Computed values

calcium-doped HfO<sub>2</sub>, antipolar orthorhombic phase (Pbca), 6.25% of cation sites doped, 3.12% of oxygen sites vacant as compensation, in-plane lattice fixed to the polar phase's (111) plane at +2% biaxial strain, most stable orientation of this phase, one Hf<sub>30</sub>Ca<sub>2</sub>O<sub>62</sub> special quasirandom structure by r²SCAN+rVV10 -> effective CN of Ca 5.9, d<sub>mean</sub>(Ca), bond length 2.337 angstrom, effective CN of Hf 6.6, d<sub>mean</sub>(Hf), bond length 2.139 angstrom, effective CN of O 3.4, d<sub>mean</sub>(O), bond length 2.143 angstrom
rock-salt BaO with 1 Ca for Ba in 16 formula units, stress-free, space group R3m by r²SCAN+rVV10 (remark: not checked against measurements) -> effective coordination number (ECN) of calcium 5.4, maximum atomic displacement of Ca relative to its ideal position 0.11 angstrom, maximum atomic displacement of O relative to its ideal position 0.24 angstrom